Calculated properties

DFT (r2SCAN) run on orthorhombic lanthanum dititanate (Cmc21, no. 36) finished: maximum Pockels coefficient r_max = 21.6 pm/V, largest EO figure of merit n³r = 260 pm/V, largest electro-optic n³r normalised to the permittivity along the field = 4.86 pm/V
DFT (r2SCAN) run on Na2MgH4 (I41/acd) (remark: without LO-TO splitting) finished: highest-frequency Γ mode without LO–TO splitting = 1555 cm^-1
DFT (r2SCAN) run on Mg2ZnSb2 (Ibam), at 300 K finished: Λ_median of heat-carrying phonons = 21 nm, median group speed of heat-conducting phonon modes = 2.0 km s⁻¹, median relaxation time τ of the heat carriers = 9.2 ps
r²SCAN+rVV10 run on Ba8SSe3Te4 (R-3m, no. 166), at 600 K finished: third- to second-order force ratio F3/F2 in percent at classical thermal displacements = 28, percentage share of four-phonon interactions in the scattering of heat-conducting phonons = 16
DFT (r2SCAN) run on B2Ba2ClHoO6 (P21/m, no. 11) (remark: without LO-TO splitting) finished: highest-frequency Γ mode without LO–TO splitting = 1348 cm^-1
r²SCAN + spin-orbit coupling run on BaBi2F12 (P-1, no. 2), CB electrons finished: thermopower at 900 K for a doping level of 1e+18 cm⁻³ = -632 uV/K, thermopower at 900 K for a doping level of 1e+19 cm⁻³ = -434 uV/K, thermopower at 900 K for a doping level of 1e+20 cm⁻³ = -241 uV/K, thermopower at 900 K for a doping level of 1e+21 cm⁻³ = -75 uV/K
r²SCAN+rVV10 run on Sb2Se3 (P21/m) finished: calculated Eg = 0.3 eV; vs experiment: Sb2Se3 (Pnma): band gap 1.2 eV (300 K)
DFT (r2SCAN) run on Ag2AlGaO4 (P-3m1, no. 164) finished: u_rms of Ag along c at 298 K = 0.064 Å, rms thermal displacement of Ag atoms normal to the c axis at 298 K = 0.089 Å, u_rms of Ga along c at 298 K = 0.072 Å, rms thermal displacement of Ga atoms normal to the c axis at 298 K = 0.060 Å, u_rms of Al along c at 298 K = 0.068 Å, rms thermal displacement of Al atoms normal to the c axis at 298 K = 0.062 Å
DFT (r2SCAN) run on Mg3Nb2O8 (Cmce, no. 64) (remark: without LO-TO splitting) finished: highest-frequency Γ mode without LO–TO splitting = 872 cm^-1
DFT (r2SCAN) run on Ca2Ga2O5 (Ima2, no. 46) finished: longitudinal piezoelectric e constant maximised over direction = 0.91 C/m², longitudinal d_max = 6.1 pC/N, largest shear piezoelectric modulus d = 10.2 pC/N, magnitude of the hydrostatic piezoelectric coefficient dh = 0.1 pC/N, maximum g33 over all directions = 37.8 mV m/N, largest squared thickness coupling factor = 2.2 %
r²SCAN+rVV10 run on Ge3As2Te6 (R-3m) (remark: has imaginary modes; without LO-TO splitting) finished: highest-frequency Γ mode without LO–TO splitting = 191 cm^-1
r²SCAN + spin-orbit coupling run on C8HCsN4O2 (P-1, no. 2), CB electrons (remark: The electrons are so heavy that they may hop rather than move in bands, which the calculation assumes) finished: highest power factor normalised by the relaxation time at 300 K = 2.5 ×10¹⁰ W/(m K² s), highest power factor normalised by the relaxation time at 600 K = 2.7 ×10¹⁰ W/(m K² s), highest power factor normalised by the relaxation time at 900 K = 2.4 ×10¹⁰ W/(m K² s)
r²SCAN+U and HSE06 run on La3Mo2O10 (P1, no. 1) (remark: signs depend on the cell's orientation) finished: piezoelectric stress constant (e31) = -0.42 C/m², piezoelectric stress constant (e32) = -0.16 C/m², piezoelectric stress constant (e33) = 0.04 C/m², piezoelectric stress constant (e34) = 0.25 C/m², piezoelectric stress constant (e35) = -0.32 C/m², piezoelectric stress constant (e36) = 0.27 C/m²
r²SCAN+U run on Sr2MnTeO6 (I4/m) finished: bulk modulus B = 135 GPa
DFT (r2SCAN) run on LaMn4Al8 (I4/mmm) finished: avg. on-site spring constant k of La = 135 N/m, avg. on-site spring constant k of Mn = 146 N/m, avg. on-site spring constant k of Al = 108 N/m
DFT (r2SCAN) run on tristrontium uranate (Sr3UO6) (P21/c, no. 14) finished: avg. on-site spring constant k of Sr = 118 N/m, avg. on-site spring constant k of U = 666 N/m, avg. on-site spring constant k of O = 141 N/m